Computed values

## a single N adatom on Nb(100)
r²SCAN+rVV10 results
remark: the program warned about an electronic state
nearest-neighbor Nb distance at the saddle point of the minimum-barrier hop: 1.98 Å
perpendicular height at the transition state for the most favourable hop, referenced to the clean surface's highest atom: 0.45 Å
Bader charge at the transition state of the lowest-barrier hop: -1.52 e
abs(μ_spin) on the adatom (Hirshfeld, easiest-hop saddle): 0.01 μ_B